Calculated properties

r2SCAN+rVV10 run on monoclinic vanadium(IV) telluride, (40-1) surface, Te termination above Te, V, Te and V finished: moment within spheres of topmost atoms (V) = 1.44 μB
r2SCAN run on SnMnCu2 [No. 225], (110) surface, SnMnCu2 termination above SnMnCu2 finished: moment within spheres of topmost atoms (Mn) = 4.18 μB